DFT results

Within r2SCAN+D3(BJ)-ATM, CsRbAu2O2 (Immm) is found to have an energy of formation of -0.94 eV per atom.
Within MACE-MPA-0 (machine-learned potential), a neutral vacancy on the Zn sublattice (VZn) (site 1 of 2) in BaSrZn2 (R3m, No. 160) (28-atom cell, μi = μi(pure element)) is found to have a defect formation energy of 0.81 eV.
Within PBEsol, the CSiZr2 (100) surface (Pmn21, No. 31) (6.4 Å thin film) is found to have a work function of 3.26 eV.
A (10-10)-oriented film of Ga3RhSn2Y3 (slab thickness of about 12 Å, surface indexed in the ordered cell) was studied in HSE06, where its density of states within about 0.2 eV of the Fermi level equals 0.359 states/eV per atom.
The (101) surface of Mn3B2 (P4/mbm) (6.4 Å film) was studied in HISS (remark: doubtful), where its work function equals 4.10 eV.
Within PET-OMAD-S (machine-learned potential), the Sc3Zr (11-20) surface (P-6m2, No. 187) (4.9 Å thin film) is found to have a surface energy of 1.34 J/m².
The (100) surface of PtNi2 (C2/m) (15.4 Å film) was studied in HSE06, where its computed band gap equals 0.00 eV.
Within r2SCAN+SOC, the Cu2Pt3 (0001) surface (R-3m, No. 166) (10.8 Å thin film) is found to have a density of states within about 0.2 eV of the Fermi level of 0.712 states/eV per atom.
Within MS0, a neutral Pd-on-Mo antisite defect (PdMo) in MoP2Pd (P63/mmc, No. 194) (32-atom host supercell) is found to have a density of states within about 0.4 eV of the Fermi level of 0.356 states/eV per atom.
Within SCAN+rVV10, CaHf2Sb4Sr (P2/m, No. 10) is found to have a density of states within about 0.4 eV of the Fermi level of 0.217 states/eV per atom.
Within BEEF-vdW, GdCoBC (Cc) is found to have a density of states within about 0.4 eV of the Fermi level of 0.570 states/eV per atom, a spin polarisation near the Fermi level of 3.45 % and a largest spin moment on one atom of 6.769 μB.
Ge2Sn4S4TeSe (Cm) was studied in PBEsol, where its energy of formation equals -0.34 eV per atom.
A Zr-for-Sr substitution (ZrSr) in CaGeSr (P31m, No. 157) (1-in-9 replacement) was studied in PBEsol, where its net spin moment of the cell equals 1.926 μB and its largest spin moment on one atom equals 0.644 μB.
Within SG4, C substituting for O (5-fold site) in Ti4O5 (I4/m) (5% C) is found to have a density of states within about 0.4 eV of the Fermi level of 0.416 states/eV per atom.
Within r²SCAN, the Al2Ga3PSb4 (11-20) surface (R3m, No. 160) (6.4 Å thin film) is found to have an ionization potential of 5.11 eV.
C40 tantalum disilicide was studied in HSE06, where its density of states within about 0.4 eV of the Fermi level equals 0.250 states/eV per atom.
Within HSE06, a Mg-for-Mn substitution (MgMn) in MnPt (P4/mmm, No. 123) (1-in-16 replacement) is found to have a substitution energy of -0.23 eV.
The (100) surface of Sr2CoTcO6 (I4/m) (5.5 Å film) was studied in r²SCAN (remark: not the ground state), where its computed band gap equals 0.46 eV.
A (010)-oriented film of Ag2Cu2O6Te (film thickness ~9 Å, plane indexed on the ordered lattice, Co replacing the outermost Cu atoms) was studied in BEEF-vdW (remark: doubtful: the run may have ended in a false, metastable or unconverged electronic or spin state), where its largest spin moment on one atom equals 2.443 μB.
Within r²SCAN, RuZn6 (Fm-3m, No. 225) is found to have a volume of 14.9 Å³ per atom.
Y8NSe3S3 (R-3m) was studied in r²SCAN, where its lattice constant a equals 7.805 Å and its lattice constant c equals 19.59 Å.
Within r²SCAN, the (100) surface of BaCaSb (P4/nmm) (7.4 Å film) is found to have a density of states within about 0.2 eV of the Fermi level of 0.998 states/eV per atom.
Within r²SCAN, an Ag-for-Ta substitution (AgTa) in Ba2LaO6Ta (C2/m, No. 12) (1-in-4 replacement) is found to have a lattice constant a of 10.51 Å, a lattice constant b of 6.080 Å, a lattice constant c of 6.152 Å, a mean distance from the doped site to its 6 nearest neighbours of 2.017 Å and a change in volume per atom of -0.690 %.
Within r²SCAN, SrIr2O6 (P-31m) is found to have a density of states within about 0.4 eV of the Fermi level of 0.583 states/eV per atom, a spin polarisation near the Fermi level of 10.30 % and a largest spin moment on one atom of 0.598 μB.